First-principles data

| Compound | Space group | Case | Functional | Result |
|---|---|---|---|---|
| GaTe | - | neutral Ga(Te) in a sheet, supercell size: 36 atoms | PBE | height between the outermost atoms 5.069 Å; mean outward shift of the defect site's first shell of neighbours 0.051 Å; largest shift of a host atom 0.080 Å |
| brucite-type H2CdO2 | - | sheet, thickness of 3 layers | rev-vdW-DF2 | height between the outermost atoms 13.43 Å; mean spacing of the layers 4.629 Å |
| Hf2P3I3 | Pm, No. 6 | sheet, thickness 1 layer | PBE+D3(BJ) | height between the outermost atoms 6.552 Å |
| GeIn2Te4 | - | neutral V(Te) (6-fold site) in a sheet, supercell size: 28 atoms | r2SCAN | height between the outermost atoms 10.95 Å |